Computed values

Q: What does DFT-r2SCAN give for interstitial O in amorphous Ga-Zn oxide (Ga:Zn = 1:1) (charge 0, as a peroxide ion, with O bonded to Ga at 1.88 Å, Zn at 1.99 Å, and O bonded to Zn at 1.98 Å, Zn at 1.98 Å) (remark: a learned potential made the glass)?
A: The O–O bond length is 1.480 Å, the harmonic frequency of the defect's highest localized mode with the host clamped is 885 1/cm and the Bader charge averaged over those O atoms is -0.71 e.

Task: estimate the DFT-r2SCAN result for interstitial O in amorphous In-Ga oxide (In:Ga = 1:5) (charge 0, as a peroxide ion, with O bonded to Ga at 1.91 Å, Ga at 2.04 Å, and O bonded to Ga at 2.08 Å, Ga at 2.21 Å) (remark: a learned potential made the glass).
Answer: O–O bond length 1.495 Å, harmonic frequency of the defect's highest localized mode with the host clamped 856 1/cm and Bader charge averaged over those O atoms -0.72 e

Task: estimate the DFT-r2SCAN result for a self-trapped-hole peroxide center with net charge +2 in amorphous In-Ga mixed oxide ([In]:[Ga] = 1:2) (charge +2, as a peroxide ion, with O bonded to Ga at 1.86 Å, Ga at 1.98 Å, and O bonded to In at 2.21 Å, In at 2.31 Å) (remark: a learned potential made the glass).
Answer: O–O bond length 1.473 Å, harmonic frequency of the defect's highest localized mode with the host clamped 892 1/cm and Bader charge averaged over those O atoms -0.70 e

Task: estimate the DFT-r2SCAN result for an interstitial O2 molecule in amorphous In-Zn oxide (In:Zn = 2:1) (charge -2, as a peroxide ion, with O bonded to Zn at 1.93 Å, Zn at 1.98 Å, In at 2.51 Å, and O bonded to In at 2.15 Å, In at 2.20 Å) (remark: a learned potential made the glass).
Answer: O–O bond length 1.481 Å, harmonic frequency of the defect's highest localized mode with the host clamped 889 1/cm and Bader charge averaged over those O atoms -0.71 e

Task: estimate the DFT-r2SCAN result for oxygen interstitial defect in amorphous In-Ga-Zn oxide of metal composition In:Ga:Zn = 10:1:1 (charge 0, as a peroxide ion, with O bonded to In at 2.09 Å, In at 2.24 Å, and O bonded to Zn at 2.06 Å, In at 2.14 Å) (remark: a learned potential made the glass).
Answer: O–O bond length 1.472 Å, harmonic frequency of the defect's highest localized mode with the host clamped 899 1/cm and Bader charge averaged over those O atoms -0.70 e

Task: estimate the DFT-r2SCAN result for O2 as a molecular interstitial in an amorphous Ga2O3 matrix (charge 0, O2 molecule with spin multiplicity 3, neither oxygen atom bound to a metal) (remark: a learned potential made the glass).
Answer: O–O bond length 1.205 Å, harmonic frequency of the defect's highest localized mode with the host clamped 1618 1/cm and Bader charge averaged over those O atoms -0.01 e

Q: What does DFT-r2SCAN give for oxygen interstitial defect in amorphous In-Ga-Zn oxide of metal composition In:Ga:Zn = 2:1:2 (charge 0, as a peroxide ion, with O bonded to Ga at 2.05 Å, In at 2.24 Å, and O bonded to Ga at 1.91 Å, In at 2.21 Å) (remark: a learned potential made the glass)?
A: The O–O bond length is 1.490 Å, the harmonic frequency of the defect's highest localized mode with the host clamped is 858 1/cm and the Bader charge averaged over those O atoms is -0.71 e.

Task: estimate the DFT-r2SCAN result for molecular O2 at an interstitial site in a-In-Zn-O (In:Zn atomic ratio 1:2) (charge -1, as a superoxide ion, with O bonded to Zn at 2.03 Å, Zn at 2.27 Å, and O bonded to Zn at 2.15 Å, Zn at 2.37 Å) (remark: a learned potential made the glass).
Answer: O–O bond length 1.339 Å, harmonic frequency of the defect's highest localized mode with the host clamped 1102 1/cm and Bader charge averaged over those O atoms -0.41 e

Task: estimate the DFT-r2SCAN result for an interstitial O2 molecule in amorphous In-Ga-Zn oxide (In:Ga:Zn = 4:2:3) (charge -2, as a peroxide ion, with O bonded to In at 2.21 Å, In at 2.21 Å, and O bonded to Zn at 2.13 Å, In at 2.27 Å) (remark: a learned potential made the glass).
Answer: O–O bond length 1.475 Å, harmonic frequency of the defect's highest localized mode with the host clamped 867 1/cm and Bader charge averaged over those O atoms -0.71 e

Task: estimate the DFT-r2SCAN result for interstitial O in amorphous Ga-Zn oxide (Ga:Zn = 5:1) (charge 0, as a peroxide ion, with O bonded to Ga at 1.82 Å, and O bonded to Zn at 1.92 Å, Ga at 1.92 Å) (remark: a learned potential made the glass).
Answer: O–O bond length 1.481 Å, harmonic frequency of the defect's highest localized mode with the host clamped 901 1/cm and Bader charge averaged over those O atoms -0.70 e

Task: estimate the DFT-r2SCAN result for interstitial O in amorphous InGaZnO4 (cooled at 270 K/ps) (charge 0, as a peroxide ion, with O bonded to Zn at 2.00 Å, In at 2.07 Å, Ga at 2.30 Å, and O bonded to Ga at 1.95 Å, In at 2.31 Å, In at 2.56 Å) (remark: a learned potential made the glass).
Answer: O–O bond length 1.518 Å, harmonic frequency of the defect's highest localized mode with the host clamped 828 1/cm and Bader charge averaged over those O atoms -0.72 e

Task: estimate the DFT-r2SCAN result for amorphous indium zinc oxide (In:Zn = 1:3 in atomic ratio) with interstitial oxygen (charge 0, as a peroxide ion, with O bonded to Zn at 1.98 Å, In at 2.18 Å, and O bonded to Zn at 1.94 Å, Zn at 2.08 Å, In at 2.27 Å) (remark: a learned potential made the glass).
Answer: O–O bond length 1.475 Å, harmonic frequency of the defect's highest localized mode with the host clamped 871 1/cm and Bader charge averaged over those O atoms -0.71 e

Q: What does DFT-r2SCAN give for a self-trapped-hole peroxide center with net charge +2 in amorphous In-Ga mixed oxide ([In]:[Ga] = 1:1) (charge +2, as a peroxide ion, with O bonded to In at 2.23 Å, and O bonded to Ga at 1.88 Å, Ga at 1.98 Å) (remark: a learned potential made the glass)?
A: The O–O bond length is 1.501 Å, the harmonic frequency of the defect's highest localized mode with the host clamped is 811 1/cm and the Bader charge averaged over those O atoms is -0.69 e.

Task: estimate the DFT-r2SCAN result for molecular O2 at an interstitial site in a-In-Ga-O (In:Ga atomic ratio 2:1) (charge -2, as a peroxide ion, with O bonded to Ga at 2.27 Å, In at 2.30 Å, In at 2.32 Å, and O bonded to In at 2.19 Å, In at 2.24 Å) (remark: a learned potential made the glass).
Answer: O–O bond length 1.475 Å, harmonic frequency of the defect's highest localized mode with the host clamped 881 1/cm and Bader charge averaged over those O atoms -0.70 e

Task: estimate the DFT-r2SCAN result for a peroxo species hosting self-trapped holes (charge state +2) in amorphous In-Ga-Zn-O (cation composition 1:4:1) (charge +2, as a peroxide ion, with O bonded to Ga at 1.96 Å, In at 2.28 Å, and O bonded to In at 2.12 Å, In at 2.26 Å, In at 2.61 Å) (remark: a learned potential made the glass; the holes would rather be in the valence band).
Answer: O–O bond length 1.528 Å, harmonic frequency of the defect's highest localized mode with the host clamped 810 1/cm and Bader charge averaged over those O atoms -0.71 e

Q: What does DFT-r2SCAN give for a peroxo species hosting self-trapped holes (charge state +2) in amorphous In-Ga-Zn-O (cation composition 1:1:2) (charge +2, as a peroxide ion, with O bonded to Ga at 1.89 Å, Zn at 2.08 Å, and O bonded to Zn at 2.15 Å, In at 2.17 Å, In at 2.37 Å) (remark: a learned potential made the glass; the holes would rather be in the valence band)?
A: The O–O bond length is 1.492 Å, the harmonic frequency of the defect's highest localized mode with the host clamped is 841 1/cm and the Bader charge averaged over those O atoms is -0.70 e.